{"formula": "calcium gallium arsenide Ca3Ga2As4", "sg": "Pnnm", "case": "(010) facet, Ca-terminated, with As beneath, from the bulk band edges", "xc": "HSE06 hybrid DFT", "electron affinity (EA) [eV]": 2.2}
{"formula": "CaZn3O4", "sg": "Cm", "case": "Ni on Zn's site, site 2a at 0.24 0 0.89", "xc": "HSE06 hybrid DFT", "(+/0) thermodynamic transition level above the valence band edge [eV]": 1.13, "(+/0) thermodynamic transition level below the conduction band edge [eV]": 1.89}
{"formula": "TaTe5", "sg": "Cmcm", "case": "(001) surface, ending in Te over Te and TaTe", "xc": "r²SCAN+rVV10", "surface energy γ [J m-2]": 0.2}
{"formula": "copper mercury indium sulfide Cu2HgIn2S5", "sg": "Cm", "case": "Sn_In defect, position 2a, x/a = 0.59, y/b = 0, z/c = 0.61", "xc": "r²SCAN with HSE06 band edges", "(+/0) thermodynamic transition level above the valence band edge [eV]": 0.74, "(+/0) thermodynamic transition level below the conduction band edge [eV]": 0.01}